Calculated properties

Crystal	Space group	Method	Remark	Energy relative to the composition-weighted average of Zr₂Ni₃ and Hf₂Ni₃ in their Cmce forms [meV per atom]
ordered Hf₀.₅Zr₁.₅Ni₃	Cm	DFT (LDA)	doubtful: it includes the strain energy of another functional's geometry	0.470
HfZrNi₃	Cmc2₁	DFT (LDA)	doubtful: it includes the strain energy of another functional's geometry	1.131